Computed values

formula & space group & system & functional & distance from the Ar atom to its nearest neighbour, Ga (charge +2) [Å] & distance from the Ar atom to its nearest neighbour, Al (charge 0) [Å] \\
\hline
Ga3AlP4 & P-43m & interstitial Ar, an ordered alloy & DFT-r2SCAN & 2.51 & 2.44 \\